Calculated properties

Compound, Space group, System, Theory, "Lattice anharmonicity σ at 300 K (SCPH with a machine-learned force field, zero-point effects omitted)"
Na2Sb(AsF6)F6, "P312, no. 149", temperature: 300, "PET-MAD, anharmonic (SCPH), on a structure that the potential relaxed and DFT didn't", 0.26